DFT results

crystal; space group; functional; remark; top optical phonon [cm-1]
Si6 Ta2 Zr1; C222; GGA-PBE; without LO-TO splitting; 392